Calculated properties

Q: What does scalar-relativistic MP2 give for an isolated Na⁰–P⁰ atom pair (most stable electronic state found, E = 0 for the dissociated atoms) (remark: not checked against measurements)?
A: The interaction energy (0.8 Å apart) is 96.97 eV, the interaction energy (0.9 Å apart) is 61.14 eV, the interaction energy (1 Å apart) is 40.28 eV, the interaction energy (1.1 Å apart) is 27.60 eV, the interaction energy (1.2 Å apart) is 19.54 eV and the interaction energy (1.3 Å apart) is 14.17 eV.

Q: What does ωB97X-D3(BJ) give for gaseous SbOBr⁺ (doublet, cation of: bromooxoantimony)?
A: The Hirshfeld charge on the Sb atom is 0.94 e, the Hirshfeld charge on the O atom is -0.09 e, the Hirshfeld charge on the Br atom is 0.15 e, the Hirshfeld spin population on the Sb atom is 0.00, the Hirshfeld spin population on the O atom is 0.93 and the Hirshfeld spin population on the Br atom is 0.08.

Q: What does DFT-LDA give for polar orthorhombic (Pca21) Hf0.5Zr0.5O2 with Ce on 6.25% of the cation sites ((001) film at -3% biaxial strain, one quasi-random Hf15Zr15Ce2O64 cell) (remark: not checked against measurements)?
A: The lattice constant a is 5.058 Å, the lattice constant b is 4.874 Å and the lattice constant c is 5.160 Å.

Task: estimate the ωB97M-V with measured sublimation enthalpies and rev-vdW-DF2's formation energy of the solid result for the reaction 6 Al(CH3)3(g) + 1/2 [ScCl3]2(g) → Al3Sc(s) + 3 AlCl(g) + 18 CH3(g) (remark: this method missed its lab check).
Answer: reaction enthalpy at 298 K 35.99 eV